[DFT (r2SCAN)] SrLaZnRuO6 in P21: shear modulus = 62 GPa, Young's modulus = 165 GPa
[DFT (r2SCAN)] NbW4 in R-3m: volume = 16.2 Å³ per atom